Calculated properties

orthorhombic TaTiGe2Si2 (Amm2) | r2SCAN meta-GGA | D_calc 7.840 g/cm³ | average distance from each atom to its closest neighbor 2.706 Å | a 4.675 Å | unit cell dimension b 4.675 Å | c-axis lattice parameter 8.338 Å | average of the 10 shortest interatomic distances from the Ti site 2.729 Å
rhombohedral intermetallic Co2Ag3 (R-3m) | HSE06 hybrid DFT (remark: doubtful: it relaxed to a cell whose proportions differ from the given one's by over 8%) | calculated bandgap 0.00 eV
orthorhombic PbHg3S2Te2 (Amm2) | HSE06 hybrid DFT | ΔHf -0.26 eV/atom
orthorhombic tungsten ruthenium nitride WRu3N4 (Cmm2) | DFT (PBEsol) | lowest zone-centre optic mode frequency (negative when imaginary) -97.44 cm^-1
tetragonal intermetallic V2MnRu3 (P4/mmm) | HSE06 hybrid DFT (remark: not the ground state) | V/N 13.6 A^3/atom
rhombohedral Cd3HgSTe3 (R3m) | Stillinger-Weber (force field) | K0 47 GPa
4H(a)-TaSe2, ε_biax = -2% in the (0001) plane | r2SCAN+D3(BJ) | density of states within about 0.4 eV of the Fermi energy 0.617 states/eV per atom | E(ε) − E(0) 12.83 meV per atom | average in-plane stress (tensile positive) -4.822 GPa
rhombohedral Hg2Cd3S4Se (R3m), +3% biaxial strain in (0001), no Poisson relaxation | PET-OMat-S (machine-learned potential) (remark: without LO-TO splitting) | ω_max(Γ) 256 cm^-1
gamma-CuTi-type TiAg, uniaxially strained by +1.6% along [110] | HISS | calculated bandgap 0.00 eV
Li2TlBiBr6 (R-3) | HSE06 hybrid DFT | calculated minimum direct energy gap 3.683 eV
Ba2GeSe4 (Ama2), -0.8% biaxial strain in the (001) plane | DFT (PBEsol) | E(ε) − E(0) 0.501 meV per atom | average in-plane stress (tensile positive) -0.323 GPa
tetragonal intermetallic Ni2CuTi (I4/mmm) | vdW-DF-cx (remark: doubtful: it includes the strain energy of another functional's geometry) | ΔHf -0.37 eV/atom